Simulation summary

SO3 in P21/c, V substituting for S, 1 in 8 by HSE06+D3(BJ) (remark: doubtful: it includes the strain energy of another functional's geometry) -> substitution energy E$_{sub}$ -1.64 eV
Mg6CdZnO8 in Cmmm, Ca substituting for Mg (site 2 of 2), 1 in 12 by HSE06 -> substitution energy E$_{sub}$ 0.43 eV
SnAgLa3S7 in P63, hexagonal, substitutional I impurity at the S site (site 3 of 3), 1 in 28 by r2SCAN -> substitution energy E$_{sub}$ 1.91 eV
PtPd$_{9}$Au$_{2}$ in P4/mmm, No. 123, copper incorporated on the palladium sublattice (site 2 of 4), 1-in-18 replacement by r2SCAN -> substitution energy E$_{sub}$ -0.19 eV
Ti$_{5}$TaAl$_{6}$ in Cmmm, No. 65, vanadium incorporated on the titanium sublattice (next to 8 Al, 1 Ta and 3 Ti), 1-in-15 replacement by HSE06 -> substitution energy E$_{sub}$ 0.31 eV
Ba$_{2}$LaTaO$_{6}$ in R$\bar{3}$, No. 148, lutetium incorporated on the barium sublattice, 1-in-8 replacement by PET-OMAD-S+D3(BJ) (machine-learned potential) -> substitution energy E$_{sub}$ 1.47 eV
RuCu$_{3}$Al$_{4}$ in P4/mmm, No. 123, gallium incorporated on the aluminum sublattice, 1-in-16 replacement by HSE06 -> substitution energy E$_{sub}$ 0.51 eV
KTcCl$_{3}$ in Cc, No. 9, selenium incorporated on the chlorine sublattice (site 1 of 6), 1-in-24 replacement by r2SCAN -> substitution energy E$_{sub}$ 1.28 eV
In$_{2}$Te$_{3}$ in Cm, No. 8, selenium incorporated on the tellurium sublattice (3-fold site), 1-in-21 replacement by LDA (remark: doubtful: it includes the strain energy of another functional's geometry) -> substitution energy E$_{sub}$ -0.28 eV
Ru$_{2}$B$_{3}$ in P6$_{3}$/mmc, No. 194, gallium incorporated on the boron sublattice (6-fold site), 1-in-24 replacement by SCAN+rVV10 (remark: doubtful: it includes the strain energy of another functional's geometry) -> substitution energy E$_{sub}$ 2.11 eV
Mo2Si in I4/mcm, Ta substituting for Mo, 1 in 16 by PBEsol -> substitution energy E$_{sub}$ -0.40 eV
Ti$_{2}$GaN MAX phase, tungsten incorporated on the titanium sublattice, 1-in-16 replacement by MACE-MPA-0 (machine-learned potential) -> substitution energy E$_{sub}$ 2.15 eV
titanite-type CaGe2O5 in C2/c, Ni substituting for Ge (6-fold site), 1 in 8 by PBEsol -> substitution energy E$_{sub}$ 3.86 eV
RbMg$_{4}$Sb$_{3}$ in R$\bar{3}$m, No. 166, bismuth incorporated on the magnesium sublattice (4-fold site), 1-in-16 replacement by HSE06 -> substitution energy E$_{sub}$ 2.27 eV
Rh2Al5 in P63/mmc, Co substituting for Rh (9-fold site), 1 in 8 by r2SCAN -> substitution energy E$_{sub}$ 1.13 eV
cryolite-type Na$_{3}$ScF$_{6}$, cadmium incorporated on the scandium sublattice, 1-in-4 replacement by r2SCAN+D3(BJ)-ATM -> substitution energy E$_{sub}$ 10.48 eV
Cu$_{9}$Sn$_{2}$Sb in C2/m, No. 12, zinc incorporated on the copper sublattice (site 1 of 4), 1-in-36 replacement by r2SCAN -> substitution energy E$_{sub}$ 0.23 eV
delafossite AgInO$_{2}$ in R$\bar{3}$m, No. 166, calcium incorporated on the indium sublattice, 1-in-7 replacement by LDA (remark: doubtful: it includes the strain energy of another functional's geometry) -> substitution energy E$_{sub}$ -1.93 eV
Nb$_{3}$In in Pm$\bar{3}$n, No. 223, palladium incorporated on the indium sublattice, 1-in-8 replacement by r2SCAN+rVV10 (remark: doubtful) -> substitution energy E$_{sub}$ -0.37 eV
RbNbOBr$_{4}$ in C2, No. 5, barium incorporated on the rubidium sublattice, 1-in-4 replacement by rVV10 -> substitution energy E$_{sub}$ -1.89 eV
1T-TaS2 in P-3m1, Cr substituting for Ta, 1 in 9 by HSE06 (remark: doubtful: it includes the strain energy of another functional's geometry) -> substitution energy E$_{sub}$ 0.62 eV
MnFeSi$_{2}$ in P4/mmm, No. 123, zinc incorporated on the iron sublattice, 1-in-8 replacement by r2SCAN -> substitution energy E$_{sub}$ 1.75 eV
LaAg$_{4}$Zn in F$\bar{4}$3m, No. 216, nickel incorporated on the silver sublattice, 1-in-16 replacement by BEEF-vdW (remark: doubtful: it includes the strain energy of another functional's geometry) -> substitution energy E$_{sub}$ 0.19 eV
RuZnSn$_{4}$ in I4/mcm, No. 140, manganese incorporated on the ruthenium sublattice, 1-in-4 replacement by r2SCAN -> substitution energy E$_{sub}$ 1.49 eV